{"compound": "gamma-pentaniobium trisilicide", "system": "niobium-site arsenic (As_Nb) (8-fold site), 1 in every 20 substituted", "method": "DFT (PBEsol)", "substitution energy [eV]": 2.19}
{"compound": "tetragonal Cd₄AsSe₂I", "space_group": "I4̄2m", "system": "selenium-site tellurium (Te_Se), 1 in every 8 substituted", "method": "PET-MAD-S 1.6 (machine-learned potential)", "substitution energy [eV]": 0.35}
{"compound": "CuAu-ordered CuInS2", "space_group": "P-4m2", "system": "Al substituting for In, 1 in 8", "method": "PET-OMat-S (machine-learned potential)", "substitution energy [eV]": -1.20}
{"compound": "trigonal Zr₆RhSb₂", "space_group": "P31m", "system": "antimony-site lead (Pb_Sb), 1 in every 6 substituted", "method": "DFT (r2SCAN)", "substitution energy [eV]": 1.36}
{"compound": "D03 Fe₃Ga", "system": "gallium-site vanadium, 1 in every 8 substituted", "method": "PET-OMat-S (machine-learned potential)", "substitution energy [eV]": -0.13}
{"compound": "C14 YbOs₂", "system": "ytterbium-site strontium (Sr_Yb), 1 in every 12 substituted", "method": "hybrid DFT (HSE06)", "remark": "doubtful: the cell isn't fully relaxed", "substitution energy [eV]": 1.29}
{"compound": "Hf2Ni9Al", "space_group": "P4/mmm", "system": "Fe substituting for Ni (site 3 of 4), 1 in 36", "method": "DFT (r2SCAN)", "substitution energy [eV]": 0.97}
{"compound": "tetragonal K₃SeO₄F", "space_group": "I4/mcm", "system": "fluorine-site bromine (Br_F), 1 in every 4 substituted", "method": "PBEsol+D3", "remark": "doubtful: the cell isn't fully relaxed", "substitution energy [eV]": 2.26}